| crystal | space group | functional | enthalpy of formation [eV per atom] |
|---|---|---|---|
| LiLa₇Ni₈O₁₆(O₂)₈ | P1 | r²SCAN+U | -1.72 |
| Zr₃O₃N₂ | P1̄ | r²SCAN | -2.87 |
| Ti2Mo3N6 | P63/mcm | r²SCAN | -1.09 |
| BiNbO4 | Cc | r²SCAN | -2.29 |